Calculated properties

crystal	space group	case	method	remark	result
the reaction Al(EtCp)Cl2* → AlCl2* + (EtCp)* on Al-terminated NiAl(100)	-	-	RPBE//rev-vdW-DF2	-	saddle-point energy with respect to the gaseous reactant -1.59 eV
bare Rh(111)	-	band of the wag of CH2 bonded to C and two Rh (one mode per cell) at the reacting site before the step Et* + H* → C2H6 (earlier: C2H6 dissociates at a bond to H), 1.0 nm² cell	rev-vdW-DF2	not checked against measurements	IR intensity per cell with the field normal to the surface 2.9 km/mol
alpha-alumina	-	Zr-Mg pair (Zr_{Al}–Mg_{Al}), lowest-energy configuration for each charge state	HSEsol	not checked against measurements	trap level E_t − E_v (0/+) 0.35 eV; shift per unit pressure of the (+1/0) defect level measured from the valence band edge, E_T − E_V -7 meV/GPa; pressure coefficient of the (+1/0) transition level relative to the conduction band, as depth below the CBM 56 meV/GPa
amorphous InGaZnO₄ slab bearing 6.9 OH per square nanometer of surface	-	band of the umbrella of CH3 bonded to Ga (one mode per cell) at the reacting site after the step O-GaMe2* + H2O → O-GaMe(OH)* + CH4 (earlier: GaMe3 binds at O-H and loses Me as CH4), 1.2 nm² supercell	r²SCAN+rVV10	such values missed their lab check in r2SCAN+rVV10; one small patch, and a learned potential made the glass; the product may have lower forms	harmonic normal-mode frequency 1225 cm^-1; ω_harm (D in place of H) 955 cm^-1
2H-tungsten diselenide	P6₃/mmc	Se-site P, 2H, expt. lattice, q = 0, defect point group C_3v	r2SCAN	-	mean separation of the defect's phosphorus atom from 3 neighbouring tungsten atoms 2.401 Å; total spin magnetic moment 1 μ_B
methylated silica glass (SiCOH) with three Si atoms per methyl group (simulation cell Si₃₀C₁₀O₅₅H₃₀)	-	reaction Si-CH3 + H2S → Si-SH + CH4 of one molecule with one Si-CH3 bond, single site chosen for a low-energy transition state: bond length 1.84 Å, Si under attack with 3 O and 1 C neighbors, departing C with 3 H and 1 Si neighbors and angles to the bond of 111°, 111° and 111°	r²SCAN+rVV10	not checked against measurements; the glass is a bond-switching model	initial-state energy (molecule next to the bond) referenced to the free gas and the bare glass -0.39 eV
the gas-phase protolysis Mo(OH)F5 + H2O → Mo(OH)2F4 + HF	-	-	r²SCAN-D4//ωB97X-D3(BJ)	the same calculation in ωB97M-V missed its lab check on transition metals' reaction enthalpies	ΔH_rxn at 298 K 14.4 kJ mol⁻¹
gaseous VCl3(OSiMe3)	-	name: trichloro(trimethylsiloxo)vanadium	binary-encounter-Bethe (BEB) theory on Hartree-Fock orbitals with an ωB97M-V threshold	not checked against measurements; its ionization threshold is unsure	70 eV total electron ionisation (EI) cross-section 23.9 Å²; 100 eV total electron ionisation (EI) cross-section 23.4 Å²; 200 eV total electron ionisation (EI) cross-section 18.8 Å²; 500 eV total electron ionisation (EI) cross-section 11.1 Å²; 1000 eV total electron ionisation (EI) cross-section 6.72 Å²
fluorinated rutile SnO2(110), with 9.3 F per nm²	-	ligand transfer F* + SiHCl(CH3)2 → Cl* + SiHF(CH3)2, which hands Cl to a top Sn atom (originally bonded to 5 O and 1 F), 1.29 nm² cell	RPBE//r²SCAN+rVV10	not checked against measurements; sensitive to the slab's thickness	adsorption energy E_ads prior to reaction, with negative values for exothermic adsorption 0.14 eV; net reaction energy including product desorption, relative to the separated reactants -0.41 eV; reaction energy to the adsorbed products, referenced to the separated reactants, excluding desorption -0.19 eV; E_des of the gaseous product -0.22 eV
clean Cu(111) surface	-	surface Cu atom (bonded to H and 9 Cu, and to Si of the adsorbate; level with the adsorbate-free surface's top heavy atom; one of 2 alike) beside intact adsorbed SiH2(NMe2)2, θ = 1.14 nm⁻²	RPBE ΔSCF on r²SCAN+rVV10 geometries	its lab check passed, but had no case like this	binding energy of the Cu 2p3/2 photoemission line (zero at the Fermi level, calibrated using one measured line) 933.35 eV; ΔE_B(Cu 2p3/2) relative to the substrate line 0.54 eV
wurtzite gallium nitride	P6₃mc	Mg-Cd pair (Mg_{Ga}–Cd_{Ga}), charge 0, spin 1, about Cs symmetry, nucleus: N with 3 Ga at 1.95 to 1.96 Å and 1 Cd at 2.21 Å, 3.61 Å from the atom with the most spin	PBEsol on HSE06 geometries	-	isotropic part of the nitrogen-14 hyperfine tensor 3.10 MHz; ¹⁴N dipolar HFCC A_dip (A∥ = A_iso + 2A_dip) 4.63 MHz; e²Qq/h (¹⁴N) 0.77 MHz; integrated spin magnetization in the atom's Voronoi volume 0.230 electrons
rhodium silicide	Pnma	Br interstitial migration, resting configuration: Br substituting for Si, displaced Si atom pushed off its site, minimum-diffusivity direction [100]	RPBE + harmonic transition-state theory on rescaled r²SCAN geometries and vibrations	not checked against measurements; the lowest interstitial has a host atom off its site, which may take a high barrier to reach; the small cell strains the interstitial, raising its energy; the small cell strains the saddle, raising its energy; a lower path may have been missed; most of the impurity would be trapped at vacancies, so a measured diffusivity would be lower	log10 of the diffusion coefficient in m²/s at 100 °C -35.7; log10 of the diffusion coefficient in m²/s at 400 °C -22.9; log10 of the diffusion coefficient in m²/s at 800 °C -17.0; Arrhenius activation energy E_a of diffusion at 400 °C 2.12 eV; common logarithm of the diffusion frequency factor D₀ in m²/s at 400 °C -7.0
amorphous phase of In-Ga-Zn-O with 1:1:2 cation stoichiometry	-	O atom (bonded to 2 Ga and 1 Zn; 2.85 Å from the defect) at an O vacancy holding one H (charge -1; as H on metal; the missing O was bonded to 2 Ga and 1 Zn; nearest metals Ga at 1.5 Å, Ga at 1.7 Å, Zn at 2.1 Å, Zn at 3.2 Å and Zn at 3.4 Å)	HSE06 on r²SCAN geometries	such values missed their lab check; a learned potential made the glass; metals trap two of the electrons, and in HSE06 such forms are almost never as stable as charge +1	¹⁷O quadrupole coupling C_Q (eQV_zz/h) 5.83 MHz
SiHI₂(ads) on CoSi₂(111) (Si-term., 1.8 PF₃/nm² preadsorbed)	-	1.12 nm² surface supercell	optB88-vdW//rev-vdW-DF2	the same calculation in rev-vdW-DF2 missed its lab check on clean surfaces; an adsorbed state may be short-lived	change in E_ads with respect to the pristine surface (positive = less strongly bound) -0.05 eV
otherwise H-covered Si(111)	-	band of the antisymmetric Si-H stretch of SiH3 bonded to Si (4 modes per cell) at the reacting site after the step Si2H6(g) → SiH3* + SiH3* (at two neighbouring top atoms (bare Si and bare Si)), 1.2 nm² cell	PBEsol	not checked against measurements; the product may have lower forms; rough, from few k-points	total in-plane IR intensity per cell (both components added) 430 km/mol
Al(N(CH3)2)(acac) adsorbed on Al/Cu-terminated θ-CuAl2(101)	-	acac: acetylacetonate	rev-vdW-DF2	-	total net Bader charge summed over the adsorbate atoms -0.95 e; work-function difference between the surface with and without the adsorbate, one adsorbate per 1.88 nm² -0.43 eV; highest unscaled harmonic adsorbate frequency ω_max 3049 cm^-1
reaction MoH2Cp2* → MoH2(cyclo[CCHCHCHCH])(Cp)* + H* on Si-terminated tetragonal MoSi2(112) precovered with 6.1 Cl per nm²	-	1.65 nm² surface supercell	optB88-vdW//rev-vdW-DF2	the same calculation in rev-vdW-DF2 missed its lab check on clean surfaces' barriers; the surface itself rearranges; the layer rearranges into a higher form than its reference, and a lower one may exist; the search may have missed a lower arrangement of the layer; may include a further rebuilding of the surface; it binds differently on the clean surface	transition-state energy relative to that on the clean surface, both referenced to the gas phase 0.95 eV
(101) α-cristobalite SiO₂ bearing 4.9 OCH₃ groups per nm²	-	etch step (*O)3Si(OCH3) + HCl(g) → (*O)2SiCl(OCH3) + *OH (HCl breaking the Si-O back bond), 1.63 nm² supercell	r²SCAN+rVV10	this method missed its lab check on barriers	reaction barrier measured from the adsorbed initial state 1.50 eV; E(TS) − E(separated reactants) 1.11 eV; activation energy of the reverse reaction 0.10 eV; overall energy barrier (largest rise from any state to a later one) 1.50 eV
a-InGaO (In:Ga = 1:1)	-	O atom (bonded to 2 In and 1 Ga at 1.86 to 2.16 Å), pristine, quenched model 6	r2SCAN	such values missed their lab check; a learned potential made the glass	¹⁷O quadrupole coupling C_Q (eQV_zz/h) -3.09 MHz; asymmetry η_Q of the quadrupole coupling tensor 0.84
h-boron nitride	P6₃/mmc	Si-Mg pair (Si_{B}–Mg_{B}), at the measured lattice, charge +1, spin 1/2, about C1 symmetry, nucleus: N with 3 B at 1.44 to 1.45 Å, 2.39 Å from the atom with the most spin	HSE06	-	principal component of A(¹⁴N) with the smallest absolute value 6.10 MHz; intermediate-magnitude principal value of the ¹⁴N hyperfine tensor 6.29 MHz; largest-magnitude principal component of the nitrogen-14 hyperfine interaction 14.0 MHz; core contribution to A_iso(¹⁴N) -2.33 MHz
amorphous phase of In-Ga-Zn-O with 2:1:3 cation stoichiometry	-	O atom (of a hydroxyl; neighbours Zn at 2.06 Å (which has 4 O), Zn at 2.07 Å (4 O), In at 2.27 Å (5 O); H at 0.967 Å; 0.97 Å from the defect) at an O vacancy holding two H (charge +2; as one H on metal and a hydroxyl; the missing O was bonded to 3 In and 1 Zn; nearest metals In at 2.1 Å, In at 2.1 Å, Zn at 2.5 Å, In at 2.6 Å and Zn at 3.2 Å)	r²SCAN ΔSCF	a learned potential made the glass; without the cell's charged background, about 0.2 eV higher per unit of positive charge	core-electron binding energy shift ΔCEBE of O 1s from the O mean in the defect-free film 1.87 eV
the reaction SiH3N(CH3)2* → SiH2N(CH3)2* + H* on Si-terminated Mo3Si(110) precovered with 16.3 O per nm²	-	1.35 nm² cell	r²SCAN+rVV10//rev-vdW-DF2	the same calculation in rev-vdW-DF2 missed its lab check on clean surfaces' barriers; the surface itself rearranges; counts from the reactant's rearranged layer; the top may be too high, as its layer is in a higher form than the reactant's; the search may have missed a lower arrangement of the layer; may include a further rebuilding of the surface; any barrier to entering the layer is left out	saddle-point energy with respect to the gaseous reactant -1.04 eV
Si dangling bond (backed by two O and one Si) with As in place of the Si near the interface of SiO2 on Si0.75Ge0.25(110) strained to Si	-	distance from interface 1 into the amorphous SiO₂: 1.4 Å	r2SCAN	one site in one model; shallow levels aren't counted	thermodynamically stable charge state for all Fermi levels in the Si₀.₇₅Ge₀.₂₅ gap 0.00 e
extra O atom at an interstitial site near the amorphous HfO₂/amorphous In₂O₃ interface	-	a-HfO₂ side, 2.5 Å from interface 1, nearest neighbors 2 Hf and 1 O (q = +2), 3 Hf (q = -2)	HISS	one site in one model; a metastable level in HSE06; its depth differs with its charge; the same calculation in HSE06 missed its lab check	(+2/+1) charge transition level above the a-In₂O₃ VBM 2.08 eV
monoclinic hafnium oxide	-	Zr-W pair (Zr_{Hf}–W_{Hf}), charge +1, spin 1/2, about C1 symmetry, nucleus: W with 7 O at 1.91 to 2.21 Å, part of the defect and with the most spin	r²SCAN on HSE06 geometries	-	integrated spin magnetization in the atom's Voronoi volume 0.746 electrons
Re/1H-MoTe₂ monolayer with one upper-face Te monovacancy (one Re atom, no substrate)	-	-	rev-vdW-DF2 on r²SCAN+rVV10 geometries	the same calculation in r2SCAN+rVV10 missed its lab check; the top is a crossing of two electronic states	E_TS − E_free atom for penetration through the sheet -1.23 eV; energy at the top of the pass-through path measured from the adatom state on the pristine monolayer 0.30 eV
wurtzite aluminum nitride	P6₃mc	Zn-Ga pair (Zn_{Al}–Ga_{Al}), charge 0, spin 1/2, about Cs symmetry, nucleus: Al with 4 N at 1.87 to 1.90 Å, 1.9 Å from the atom with the most spin	DD-PBE0 on HSE06 geometries	-	e²qQ/h of ²⁷Al 4.65 MHz; integrated spin magnetization in the atom's Voronoi volume -0.003 electrons
overall reaction 2 RuH₂(PF₃)₄(g) + 3 SiCl₄(g) + 4 H₂(g) ⟶ Ru₂Si₃(s) + 8 PF₃(g) + 12 HCl(g)	-	-	ωB97M-V with measured sublimation enthalpies and rev-vdW-DF2's formation energy of the solid	this method missed its lab check	ΔH(298 K) of reaction 9.97 eV
a-InGaO (In:Ga = 1:5)	-	O atom (neighbours Ga at 1.80 Å (which has 4 O), Ga at 1.92 Å (5 O), In at 2.10 Å (5 O); 2.4 Å from the defect) at an O vacancy holding one H (charge -1; as H on metal; the missing O was bonded to 1 In and 2 Ga; nearest metals Ga at 1.6 Å, In at 1.7 Å, Ga at 2.2 Å, Ga at 3.3 Å and In at 3.4 Å)	LAK ΔSCF on r²SCAN geometries	not checked against measurements; a learned potential made the glass; metals trap two of the electrons, and in HSE06 such forms are almost never as stable as charge +1; includes a lasting rearrangement of the glass; without the cell's charged background, about 0.2 eV higher per unit of positive charge	core-electron binding energy shift ΔCEBE of O 1s from the O mean in the defect-free film -0.57 eV
gaseous AlH3(OMe2)	-	name: (dimethyl ether)trihydridoaluminium	binary-encounter-Bethe (BEB) theory on Hartree-Fock orbitals with an ωB97M-V threshold	this method missed its lab check	maximum total ionisation cross section by electron impact 11.4 Å²
Ti(CH₃)Cl₃ adsorbate on the Si termination of TiSi₂(111) (C54 structure) with an existing iodine adlayer of 5.9 atoms nm⁻²	-	1.36 nm² surface supercell	r²SCAN+rVV10//rev-vdW-DF2	the same calculation in rev-vdW-DF2 missed its lab check on clean surfaces; an adsorbed state may be short-lived; the layer has a lower arrangement that the search missed	ΔE_ads (negative for stable adsorption) -0.46 eV
amorphous In-Zn oxide (In:Zn = 2:1)	-	In atom (bonded to 5 O; 3.76 Å from the defect) at interstitial H (charge -1; as H on metal; nearest metals In at 1.8 Å, In at 1.8 Å, In at 3.2 Å, In at 3.5 Å and In at 3.6 Å)	r2SCAN	not checked against measurements; a learned potential made the glass; usually not the lowest form at this charge; includes a lasting rearrangement of the glass; without the cell's charged background, about 0.2 eV higher per unit of positive charge; with the core hole its sign may differ	initial-state In 1s binding energy relative to the average for indium in the defect-free film -0.36 eV; initial-state In 1s core-level shift (CLS) from the same atom's binding energy in the pristine structure -0.10 eV